First-principles data

According to PBE, PbMgSe₂ in P4/mmm (remark: doubtful: it includes the strain energy of another functional's geometry) has an alloy formation enthalpy from the Fm3̄m parent compounds PbSe and MgSe of 128.7 meV per atom.